r2SCAN+rVV10 run on AlHf4Se4S4 (F-43m, #216) finished: contrast of the reflectance between polarisations at 555 nm = 0 points
HSE06+D3 run on Cs3AgZnGaSb3 (Pmn21, #31) finished: volume = 31.3 Å³/atom
r2SCAN+rVV10 with independent particles and HSE06's gap, where absorption reaches 1 per μm run on Y2ZnS4 (Fd-3m, #227) (remark: 1.39 eV above the gap) finished: photon energy at which absorption reaches 1 per μm = 3.01 eV
r2SCAN meta-GGA run on Mg3Nb2O8 (P2/c), (100) surface finished: surface energy = 0.68 J/m2
r2SCAN+rVV10 run on ordered WSe1.5S0.5 (P3m1, #156) finished: formation energy = -0.68 eV/atom
r2SCAN meta-GGA run on LiGa2(0001) surface (P63/mmc, #194) finished: work function = 3.24 eV
HSE06 with independent particles, at long wavelengths run on PbSc2S4 (Pnma, #62), wavelength: 193 finished: long-wave refractive index by independent particles on HSE06's bands = 2.75, long-wave birefringence by independent particles on HSE06's bands = 0.030
r2SCAN meta-GGA run on Mg2Ir3Si (P63/mmc) finished: net magnetic moment = 0.00 μB/atom